monoclinic (P21/c) Hf0.75Zr0.25O2 with Sc on 12.5% of the cation sites and compensating vacancies on 3.12% of the O sites, stress-free, one quasi-random Hf21Zr7Sc4O62 cell
functional: r2SCAN+rVV10
mean Bader charge of Sc: 2.11 e
mean Bader charge of Hf: 2.71 e
mean Bader charge of Zr: 2.68 e
mean Bader charge of O: -1.36 e

non-polar orthorhombic (Pbcn) Hf0.5Zr0.5O2 with Sc on 6.25% of the cation sites and Cl on 3.12% of the anion sites, stress-free, one quasi-random Hf15Zr15Sc2O62Cl2 cell
functional: r2SCAN+rVV10
mean Bader charge of Sc: 2.10 e
mean Bader charge of Hf: 2.73 e
mean Bader charge of Zr: 2.69 e
mean Bader charge of O: -1.36 e
mean Bader charge of Cl: -0.71 e

antipolar orthorhombic (Pbca) Hf0.5Zr0.5O2 with Sc on 6.25% of the cation sites and H on 3.12% of the anion sites, stress-free, one quasi-random Hf15Zr15Sc2O62H2 cell
functional: r2SCAN+rVV10
mean Bader charge of Sc: 2.11 e
mean Bader charge of Hf: 2.73 e
mean Bader charge of Zr: 2.68 e
mean Bader charge of O: -1.35 e
mean Bader charge of H: -0.65 e

polar orthorhombic (Pca21) Hf0.5Zr0.5O2 with Sc on 12.5% of the cation sites and compensating vacancies on 3.12% of the O sites, polar-phase (111) in-plane lattice, ε_∥ = +2%, this phase in its lowest-energy epitaxial orientation, single quasirandom Hf14Zr14Sc4O62 supercell
functional: r2SCAN+rVV10
remark: the best-oriented polar phase is strongly distorted
mean Bader charge of Sc: 2.12 e
mean Bader charge of Hf: 2.73 e
mean Bader charge of Zr: 2.69 e
mean Bader charge of O: -1.36 e